Computed values

Task: estimate the r²SCAN ΔSCF on r²SCAN+rVV10 geometries result for a surface Co atom (bonded to 7 Si, and to Si of the adsorbate; 0.5 Å below the adsorbate-free surface's top heavy atom) beside intact adsorbed SiCl2 on CoSi2(111) without adsorbates, its outer trilayer consisting of one Co plane between two Si planes (surface coverage 0.91 nm⁻²) (remark: its lab check passed, but had no case like this).
Answer: Co 2p3/2 binding energy shift relative to the substrate peak 0.02 eV, Co 2p3/2 core-level shift excluding final-state screening, relative to the same line of the substrate 0.13 eV and Co 2p3/2 XPS shift due to final-state effects, measured from the substrate's own peak -0.11 eV

Q: What does DFT (r2SCAN) give for substitutional Mg on the In site (MgIn) in ordered In0.125Al0.875N (Cm) (alloy with an ordered atomic arrangement)?
A: The Q_Bader(Mg), q = -1 is 1.69 e.

Q: What does r²SCAN+rVV10 give for the reaction O-H* + SiH2(NEt2)2 → O-SiH2(NEt2)* + HNEt2 (first ligand exchange) on hydroxylated α-Al2O3(0001), with 15.3 bridging OH per nm² (1.37 nm² cell)?
A: The Bader charge of reacting Si (TS) is 3.08 e and the Bader charge of reacting N (TS) is -1.44 e.

Task: estimate the r²SCAN with HSE06 band edges + a polaron self-interaction correction result for substitutional C on the Zr site (CZr) in ZrO2 (zirconium oxide) (Pca21) (optimal growth conditions for doping, C at -1.89 eV and Zr at -8.99 eV on a chemical-potential scale where the pure elements are 0) (remark: not checked against measurements).
Answer: defect formation energy ΔHD,q (q = +1, EF = EV) 1.05 eV

Q: What does LAK on r²SCAN geometries give for a Ga atom (bonded to 4 O; 2.98 Å from the defect) at an O vacancy holding one H (charge +1; as H on metal; the missing O was bonded to 1 In and 2 Zn; nearest metals Zn at 2.0 Å, In at 2.1 Å, Zn at 2.3 Å, Ga at 2.8 Å and Ga at 3.0 Å) in amorphous InGaZnO4 (a-InGaZnO4) (remark: such values missed their lab check; a learned potential made the glass)?
A: The ⁷¹Ga quadrupolar coupling constant C_Q is 15.0 MHz.

Task: estimate the rev-vdW-DF2 result for the band of the antisymmetric N-C stretch of CH3 bonded to N (mixed with the rock of CH3 bonded to N; one mode per cell) at the reacting site after the step O-H* + O-Hf(C5H5)(NMe2)2* → (O)2Hf(C5H5)(NMe2)* + HNMe2 (earlier: HfCp(NMe2)3 binds at O-H and loses NMe2 as HNMe2) on OH-terminated amorphous SiO2 (4.1 OH nm⁻²) (cell area 1.5 nm²) (remark: not checked against measurements; one small patch, and a learned potential made the glass; the product may have lower forms).
Answer: infrared band strength per cell for out-of-plane polarisation 0.2 km/mol

Task: estimate the transition-state theory on optB88-vdW//r²SCAN+rVV10 result for the reaction HfCp(NMe2)3 → C11H22HfN3* + H* (by C-H scission; HfCp(NMe2)3 = (cyclopentadienyl)tris(dimethylamido)hafnium) at a full inhibitor layer of CF3COOH (bound by CF3COOH → C2O2F3* + ½ H2; 6.3 per nm²), less one molecule per cell, on Ru(0001) (clean surface) (10 Pa gas pressure, 1.57 nm² cell) (remark: not checked against measurements; with estimated vibrations).
Answer: log10 of the fraction of impinging molecules that react at 250 °C -15.6

Task: estimate the B3LYP-D4/C-PCM result for the second transition state in the aqueous cleavage of the Si-O bond of Si(NH2)2(OH)-OSiH3 (a cluster model of silicon oxynitride) by F⁻ (3 further explicit waters, etchant at 1 mol/L, associative path; at this point: Si-O breaks).
Answer: silicon–oxygen separation along the bond to the leaving group 2.693 angstrom and imaginary frequency (absolute value) 69 cm-1